DFT results

At the harmonic transition-state theory on r²SCAN+rVV10//rev-vdW-DF2 level, the reaction HCO* → CH* + O* on Hf/N-terminated HfN(100) (remark: the same calculation in rev-vdW-DF2 missed its lab check on barriers) shows a log10 of the forward rate constant in s⁻¹ (200 °C) of -1.2, a log10 of the forward rate constant in s⁻¹ (300 °C) of 1.2, a log10 of the forward rate constant in s⁻¹ (400 °C) of 2.9 and a log10 of the backward rate constant in s⁻¹ (300 °C, per site at unit coverages) of -1.2.
According to harmonic transition-state theory on optB88-vdW//rev-vdW-DF2, the reaction C2* → 2 C* on Al/Cu-terminated θ-CuAl2(101) (remark: the same calculation in rev-vdW-DF2 missed its lab check on barriers; the surface itself rearranges) has a log10 of the forward rate constant in s⁻¹ (200 °C) of -2.4, a log10 of the forward rate constant in s⁻¹ (300 °C) of 0.3, a log10 of the forward rate constant in s⁻¹ (400 °C) of 2.1 and a log10 of the backward rate constant in s⁻¹ (300 °C, per site at unit coverages) of 1.8.